Calculated properties

Formula & Symmetry & Case & Method & Remark & Result \\
\hline
monoclinic HfO2 & P21/c & Si on Hf's site, in its lowest form at each charge & r2SCAN & not checked against measurements & relaxation volume (charge 0) 0.7 Å³; slope of the formation energy with tensile biaxial strain in the (001) plane (charge 0) 91 meV/%; slope of the formation energy with tensile strain under uniaxial stress along [100] (charge 0) -40 meV/% \\
cubic C & Fd3̄m & defect pair of an Al substitutional and a B substitutional, most stable configuration of each charge state & r2SCAN & - & relaxation volume (charge +1, Fermi level at the valence band top) 10.8 Å³; relaxation volume (charge +1, Fermi level at the conduction band bottom) 11.6 Å³; slope of the formation energy with tensile biaxial strain in the (001) plane (charge +1, Fermi level at the valence band top, minimum over orientations) -585 meV/%; slope of the formation energy with tensile biaxial strain in the (001) plane (charge +1, Fermi level at the valence band top, maximum over orientations) -520 meV/%; slope of the formation energy with tensile strain under uniaxial stress along [110] (charge +1, Fermi level at the valence band top, minimum over orientations) -355 meV/%; slope of the formation energy with tensile strain under uniaxial stress along [110] (charge +1, Fermi level at the valence band top, maximum over orientations) -222 meV/% \\
monoclinic ZrO₂ & P2₁/c & Ir on the Zr site, most stable configuration of each charge state & r2SCAN & not checked against measurements & relaxation volume (charge 0) -1.1 Å³ \\
wurtzite AlN & - & defect pair of a vacant N site and an interstitial H atom, most stable configuration of each charge state & DD-r2SCAN & not checked against measurements & relaxation volume (charge -2, Fermi level at the valence band top) 4.7 Å³; relaxation volume (charge -2, Fermi level at the conduction band bottom) -9.4 Å³; slope of the formation energy with tensile biaxial strain in the (001) plane (charge -2, Fermi level at the valence band top) -214 meV/%; slope of the formation energy with tensile strain under uniaxial stress along [100] (charge -2, Fermi level at the valence band top, minimum over orientations) -104 meV/%; slope of the formation energy with tensile strain under uniaxial stress along [100] (charge -2, Fermi level at the valence band top, maximum over orientations) -62 meV/% \\